{"formula": "Ge(100)(2×1) with two H atoms per dimer (one on each Ge)", "case": "etch step (*Ge)2GeF2 + HF(g) + H2O(g) → (*Ge)GeF3 + *GeH + H2O(g) (HF breaking the Ge-Ge back bond, with H2O as the proton's relay; once the site has reacted with 1 HF), simulation cell of 1.28 nm²", "xc": "r²SCAN+rVV10", "Ge-F distance at the transition state (a bond that the reaction forms) [Å]": 1.76, "O-H distance at the transition state (a bond that the reaction forms) [Å]": 0.97, "Ge-H distance at the transition state (a bond that the reaction forms) [Å]": 1.99, "F-H distance at the transition state (a bond that the reaction breaks) [Å]": 2.72, "O-H distance at the transition state (a bond that the reaction breaks) [Å]": 1.13, "Ge-Ge distance at the transition state (a bond that the reaction breaks) [Å]": 3.43}
{"formula": "Si0.5Ge0.5(100)-(2×1), with one F on each dimer atom", "case": "etch step (*Si)GeF3 + HF(g) → *SiH + GeF4(g) (HF breaking the last Ge-Si back bond; once the site has reacted with 2 F2), at a site where one Ge atom starts bonded to F at 1.70, F at 1.74, F at 1.75, Si at 2.38 Å, 1.22 nm² cell", "xc": "r²SCAN+rVV10", "remark": "one random arrangement of the alloy", "Ge-F distance at the transition state (a bond that the reaction forms) [Å]": 2.06, "Si-H distance at the transition state (a bond that the reaction forms) [Å]": 1.78, "F-H distance at the transition state (a bond that the reaction breaks) [Å]": 1.27, "Ge-Si distance at the transition state (a bond that the reaction breaks) [Å]": 2.70, "lower bound on the transition state's imaginary frequency [cm-1]": 1070}